| Compound | Space group | Case | Theory | Formation energy [eV per atom] |
|---|---|---|---|---|
| FrAgCu₂S₂ | #12 | C2/m ordered phase, 33% dissimilar pairs | DFT-PBEsol | -0.45 |